| Compound | Symmetry | Functional | Result |
|---|---|---|---|
| CrTi2Te6 | C2/m | r²SCAN+rVV10 | mean Bader basin volume (Cr) 12.0 Å³; mean Bader basin volume (Ti) 10.9 Å³; mean Bader basin volume (Te) 34.9 Å³ |
| cubic Al2CrFe | Fm-3m, No. 225 | r2SCAN | mean Bader basin volume (Cr) 15.0 Å³; mean Bader basin volume (Fe) 19.6 Å³; mean Bader basin volume (Al) 8.4 Å³ |
| La6As2PSe3 | C2/m | r²SCAN+rVV10 | mean Bader basin volume (La) 23.1 Å³; mean Bader basin volume (As) 34.5 Å³; mean Bader basin volume (P) 32.6 Å³; mean Bader basin volume (Se) 33.9 Å³ |
| tetragonal Al3Pt4ScSr2 | P-4m2, No. 115 | r2SCAN | mean Bader basin volume (Sr) 18.1 Å³; mean Bader basin volume (Sc) 11.6 Å³; mean Bader basin volume (Pt) 32.9 Å³; mean Bader basin volume (Al) 8.6 Å³ |
| monoclinic Nb4Ta5Ti | C2/m, No. 12 | r2SCAN | mean Bader basin volume (Ti) 11.4 Å³; mean Bader basin volume (Ta) 19.3 Å³; mean Bader basin volume (Nb) 17.8 Å³ |
| Sr2GaNbO6 | C2/m | r2SCAN | mean Bader basin volume (Sr) 15.6 Å³; mean Bader basin volume (Ga) 6.8 Å³; mean Bader basin volume (Nb) 8.6 Å³; mean Bader basin volume (O) 12.7 Å³ |
| monoclinic C10H17IO5 | P21, No. 4 | r²SCAN+rVV10 | mean Bader basin volume (C) 7.3 Å³; mean Bader basin volume (H) 6.5 Å³; mean Bader basin volume (O) 14.0 Å³; mean Bader basin volume (I) 45.1 Å³ |
| tetragonal InSe4Sn3 | P4/mmm, No. 123 | r²SCAN+rVV10 | mean Bader basin volume (In) 21.9 Å³; mean Bader basin volume (Sn) 23.2 Å³; mean Bader basin volume (Se) 29.8 Å³ |
| cubic Cr4CuGaTe8 | F-43m, No. 216 | r²SCAN+rVV10 | mean Bader basin volume (Cu) 17.3 Å³; mean Bader basin volume (Ga) 18.6 Å³; mean Bader basin volume (Cr) 12.2 Å³; mean Bader basin volume (Te) 34.5 Å³ |
| orthorhombic Fe6IrNi5 | Cmmm, No. 65 | r2SCAN | mean Bader basin volume (Fe) 10.5 Å³; mean Bader basin volume (Ni) 11.7 Å³; mean Bader basin volume (Ir) 17.6 Å³ |
| monoclinic AlAu2In | P21/m, No. 11 | r2SCAN | mean Bader basin volume (Au) 25.0 Å³; mean Bader basin volume (In) 18.5 Å³; mean Bader basin volume (Al) 7.5 Å³ |
| cubic Ba3Pt4Zn4 | I-43m, No. 217 | r2SCAN | mean Bader basin volume (Ba) 25.8 Å³; mean Bader basin volume (Pt) 29.6 Å³; mean Bader basin volume (Zn) 14.0 Å³ |